{"compound": "IrSi (iridium silicide)", "space_group": "No. 62", "system": "N trapped at a vacancy of Ir", "method": "RPBE on rescaled r2SCAN geometries", "remark": "not checked against measurements", "log₁₀(N_vac/N_host) for a trapped N fraction of 0.5 at T = 100 °C": -22.2, "log₁₀(N_vac/N_host) for a trapped N fraction of 0.5 at T = 400 °C": -12.5, "log₁₀(N_vac/N_host) for a trapped N fraction of 0.5 at T = 800 °C": -8.0}
{"compound": "Nb", "space_group": "No. 229", "system": "N trapped at a vacancy", "method": "r²SCAN", "remark": "not checked against measurements", "log₁₀(N_vac/N_host) for a trapped N fraction of 0.5 at T = 100 °C": -4.8, "log₁₀(N_vac/N_host) for a trapped N fraction of 0.5 at T = 400 °C": -3.1, "log₁₀(N_vac/N_host) for a trapped N fraction of 0.5 at T = 800 °C": -2.3}